- Sr5CaO6 [C2/m], -3% biaxial strain in the (010) plane, other dimensions held: HSE06 hybrid DFT theoretical bandgap energy 4.72 eV
- CoNi₄Cu₃ [P2/m], (001) in-plane biaxial strain of +1%: HSE06 hybrid DFT theoretical bandgap energy 0.00 eV
- NbMo3S3Se5 [P3m1], at 1 GPa: SCAN density of states N(E) averaged over approximately EF ± 0.4 eV 0.218 states/eV per atom
- MnFe₂B₄ [Immm]: DFT (PBEsol) magnetization M 0.54 μB/atom